First-principles data

formula & space group & case & functional & result & expt. \\
\hline
TlBa2ReO6 & P21/c & - & DFT (r2SCAN) & bulk modulus 64 GPa & - \\
K3SrY2Sc6Ni6Bi7Se3 & R3m & - & DFT (r2SCAN) & energy of formation -0.97 eV/atom & - \\
BaPd3Si & Imma & - & DFT (r2SCAN) & density 7.68 g/cm³; energy above competing phases 13 meV/atom; cohesive energy 4.51 eV/atom; states at Fermi level 0.42 per eV per atom & - \\
hexagonal Ti3Ga2B4 & P-6m2 & - & DFT (r2SCAN) & shear modulus 99 GPa; Young's modulus 249 GPa & - \\
Cs2Cu4TiMoTe4Se4 & C2 & neutral Cu vacancy & DFT (r2SCAN) & change of the net moment by a vacancy 0.00 μB & - \\
Rb8FeSb7S16 & C2 & - & r²SCAN+rVV10 & density 3.45 g/cm³; energy above competing phases 47 meV/atom; cohesive energy 3.36 eV/atom & - \\
pyrochlore lanthanum dititanate & - & - & hybrid DFT (HSE06) & calculated band gap 4.43 eV & La2Ti2O7 (monoclinic perovskite, P21): band gap 3.8 eV \\
CaMgO2 & Pmmn & - & DFT (r2SCAN) & density 3.46 g/cm³; energy above competing phases 95 meV/atom; cohesive energy 5.37 eV/atom & - \\
Zn2P2S6 & C2/c & - & r²SCAN+rVV10 & barrier to sliding 0.95 meV/Å²; barrier to sliding, at the harder gap if there are two 0.95 meV/Å² & - \\
AgScS2 & Pnma & - & hybrid DFT (HSE06) & calculated band gap 2.36 eV & - \\
monoclinic AgHgVO4 & C2/c & - & HSEsol & net moment 0.00 μB/atom & - \\
monoclinic Ag2MgSn2Cl8 & C2 & - & r²SCAN+rVV10 & energy of formation -1.26 eV/atom & - \\
cubic Mg3WO6 & Ia-3 & - & hybrid DFT (HSE06) & calculated least direct gap 4.94 eV; calculated band gap with spin-orbit coupling 4.74 eV & - \\
trigonal Pt2Ga2Al & P-3m1 & - & DFT (r2SCAN) & shear modulus 60 GPa; Young's modulus 160 GPa & - \\
trigonal NaLa2Lu3 & P-3m1 & - & DFT (r2SCAN) & density 6.91 g/cm³; energy above competing phases 83 meV/atom; cohesive energy 3.57 eV/atom; states at Fermi level 0.96 per eV per atom & - \\
MnFeGa2 & P4/mmm & - & DFT (r2SCAN) & mean energy of a set of vacancies 1.16 eV & - \\
orthorhombic SrCaCdF6 & Imm2 & - & DFT (r2SCAN) & volume 14.2 Å³/atom & - \\
hexagonal La3Th2Si3C & P6_3/mcm & (11-22)-oriented surface & DFT (r2SCAN) & surface energy 0.97 J/m2 & - \\
monoclinic BaNi2Co2O8 & P2/m & - & r²SCAN+U+rVV10 & shear modulus 47 GPa; Young's modulus 122 GPa & - \\
orthorhombic Cs12Ag5BiAuTa5Te20Se4 & F222 & - & r²SCAN+rVV10 & density 5.57 g/cm³; cohesive energy 3.55 eV/atom & - \\
rhombohedral Ir3Te2Se6 & R-3 & - & DFT (r2SCAN) & density 9.11 g/cm³; energy above competing phases 42 meV/atom; cohesive energy 4.04 eV/atom; states at Fermi level 0.38 per eV per atom & - \\
Pb3Mg2Se5 & R-3m & - & r²SCAN+rVV10 & net moment 0.00 μB/atom & - \\
orthorhombic Re3MnIr4 & Pmm2 & - & DFT (r2SCAN) & energy of formation -0.28 eV/atom & - \\
Zr4N3 & C2/m & - & DFT (r2SCAN) & energy of formation -1.71 eV/atom & - \\
monoclinic K2Cu2SnO4 & C2/c & - & DFT (r2SCAN) & density 3.63 g/cm³; cohesive energy 3.96 eV/atom & - \\
tetragonal GaSnTaO6 & P4_2nm & - & DFT (LDA) & shear modulus 105 GPa; Young's modulus 272 GPa & - \\
tetragonal KAu4In2 & I4/mmm & - & DFT (r2SCAN) & density 11.63 g/cm³; cohesive energy 3.02 eV/atom; states at Fermi level 0.294 per eV per atom & - \\
trigonal TiRh2Ga2 & P-3m1 & - & DFT (r2SCAN) & net moment 0.00 μB/atom & - \\
LaMn3Ti4O12 & Im-3 & - & DFT (r2SCAN) & energy of formation -2.99 eV/atom & - \\
BeGa2O4 & R-3 & interstitial H & r²SCAN, against HSE06's band edges & defect's donor level, below the conduction-band bottom 0.72 eV; defect's acceptor level, above the valence-band top 4.28 eV; defect's deepest level, from the nearer band edge 0.72 eV; formation energy of interstitial H⁺ at the valence-band top, from H2 gas -2.14 eV & - \\
CsLi3Ni10Te2O18 & C2/m & - & r²SCAN+U & mean surface energy of the equilibrium shape 0.63 J/m²; share of the equilibrium shape on its main form of face 61 %; flatness of the equilibrium shape 2.87 & - \\
NaAg2Mg2Ga3S8 & Pc & - & hybrid DFT (HSE06) & calculated least direct gap 2.94 eV; calculated band gap with spin-orbit coupling 2.92 eV; density 3.48 g/cm³; energy above competing phases 10 meV/atom & - \\